We ran PBEsol + Boltzmann transport on ZrSi(001), CrB structure type, smooth bare surface (primitive surface unit cell) (remark: the same calculation in r2SCAN missed its lab check on pure metals) and found that its 1 − p, with p the Fuchs specularity parameter (0 for specular reflection) is 0.336, its current-direction-averaged slope of film resistivity versus inverse thickness per surface, thick-film limit is 17.04 μΩ cm nm, its (ρ$_{film}$ − ρ$_{0}$)·t/2 for a thick film with two identical surfaces, j ∥ [100] is 24.47 μΩ cm nm, its (ρ$_{film}$ − ρ$_{0}$)·t/2 for a thick film with two identical surfaces, j ∥ [010] is 9.57 μΩ cm nm, its pre-relaxation diffuseness 1 - p of electron scattering (0 if perfectly specular) is 0.238 and its excess resistivity × film thickness per surface, thick-film limit, assuming completely diffuse surface scattering is 50.67 μΩ cm nm. When hcp Ru(10-10) under a thin melt-quenched Si3N4 layer (layer of 46 atoms per nm², mean of 2 samples, cut with its top layer 0.78 Å above the next, 92 Å² surface cell) is calculated with LAK + Boltzmann transport (remark: the same calculation in r2SCAN missed its lab check; a learned potential made the layer), the 1 − p, with p the Fuchs specularity parameter (0 for specular reflection) is 0.805, the current-direction-averaged slope of film resistivity versus inverse thickness per surface, thick-film limit is 5.44 μΩ cm nm, the (ρ$_{film}$ − ρ$_{0}$)·t/2 for a thick film with two identical surfaces, j ∥ [1$\bar{2}$10] is 7.26 μΩ cm nm and the (ρ$_{film}$ − ρ$_{0}$)·t/2 for a thick film with two identical surfaces, j ∥ [0001] is 3.63 μΩ cm nm. When flat, uncovered (111) face of IrAl in the CsCl structure, ending in a layer of Al atoms (primitive surface unit cell) is calculated with LAK + Boltzmann transport (remark: the same calculation in r2SCAN missed its lab check on pure metals), the 1 − p, with p the Fuchs specularity parameter (0 for specular reflection) is 0.695, the resistivity increase due to surface scattering times film thickness, per surface, for thick films is 33.95 μΩ cm nm, the pre-relaxation diffuseness 1 - p of electron scattering (0 if perfectly specular) is 0.697 and the excess resistivity × film thickness per surface, thick-film limit, assuming completely diffuse surface scattering is 48.85 μΩ cm nm. When bcc Mo(100) roughened by 0.5 monolayer of its own atoms on random lattice sites and then under a thin melt-quenched MoO3 layer (43×10¹⁸ atoms/m² layer, arithmetic mean of 2 samples, lateral supercell area 159 Å²) is calculated with PBEsol + Boltzmann transport (remark: the same calculation in r2SCAN missed its lab check; a learned potential made the layer; the bare face reconstructs in this cell; a lower electronic state was found but not used), the 1 − p, with p the Fuchs specularity parameter (0 for specular reflection) is 0.712 and the resistivity increase due to surface scattering times film thickness, per surface, for thick films is 8.72 μΩ cm nm. When C54 TiSi2(001) with one adsorbed C atom per cell (157 Å² surface cell, with a the shortest axis and c the longest) is calculated with r²SCAN + Boltzmann transport (remark: this method missed its lab check on pure metals; the bare face reconstructs in this cell), the 1 − p, with p the Fuchs specularity parameter (0 for specular reflection) is 0.485, the current-direction-averaged slope of film resistivity versus inverse thickness per surface, thick-film limit is 7.97 μΩ cm nm, the (ρ$_{film}$ − ρ$_{0}$)·t/2 for a thick film with two identical surfaces, j ∥ [100] is 7.97 μΩ cm nm, the (ρ$_{film}$ − ρ$_{0}$)·t/2 for a thick film with two identical surfaces, j ∥ [010] is 7.96 μΩ cm nm, the diffuse electron scattering cross section per defect is 34.9 Å² and the defect-induced increase in the resistivity-thickness product, scaled to a defect density of 1 nm⁻² is 5.74 μΩ cm nm. We ran LAK + Boltzmann transport on CsCl-type IrAl(110) under a thin melt-quenched Ta layer (layer of 26 atoms per nm², mean of 2 samples, 101 Å² surface cell) (remark: the same calculation in r2SCAN missed its lab check on pure metals; a learned potential made the layer; so thin a layer can crystallize, which makes the result depend on the cell; a wider cell would probably scatter more) and found that its 1 − p, with p the Fuchs specularity parameter (0 for specular reflection) is 0.434, its current-direction-averaged slope of film resistivity versus inverse thickness per surface, thick-film limit is 21.18 μΩ cm nm, its (ρ$_{film}$ − ρ$_{0}$)·t/2 for a thick film with two identical surfaces, j ∥ [001] is 11.92 μΩ cm nm and its (ρ$_{film}$ − ρ$_{0}$)·t/2 for a thick film with two identical surfaces, j ∥ [1$\bar{1}$0] is 30.73 μΩ cm nm. We ran LAK + Boltzmann transport on D513 Ni2Al3(11-20) with one adsorbed N atom per cell (surface cell area 135 Å²) (remark: the same calculation in r2SCAN missed its lab check on pure metals) and found that its 1 − p, with p the Fuchs specularity parameter (0 for specular reflection) is 0.421, its current-direction-averaged slope of film resistivity versus inverse thickness per surface, thick-film limit is 13.29 μΩ cm nm, its (ρ$_{film}$ − ρ$_{0}$)·t/2 for a thick film with two identical surfaces, j ∥ [0001] is 15.56 μΩ cm nm, its (ρ$_{film}$ − ρ$_{0}$)·t/2 for a thick film with two identical surfaces, j ∥ [1$\bar{1}$00] is 11.02 μΩ cm nm, its diffuse electron scattering cross section per defect is 47.5 Å² and its defect-induced increase in the resistivity-thickness product, scaled to a defect density of 1 nm⁻² is 15.00 μΩ cm nm. We ran PBEsol + spin-orbit coupling + Boltzmann transport on fcc Ir(100) with one adsorbed Ta atom per cell (118 Å² surface cell) (remark: the same calculation in r2SCAN missed its lab check) and found that its 1 − p, with p the Fuchs specularity parameter (0 for specular reflection) is 0.476, its resistivity increase due to surface scattering times film thickness, per surface, for thick films is 3.66 μΩ cm nm, its diffuse electron scattering cross section per defect is 24.4 Å² and its defect-induced increase in the resistivity-thickness product, scaled to a defect density of 1 nm⁻² is 1.88 μΩ cm nm.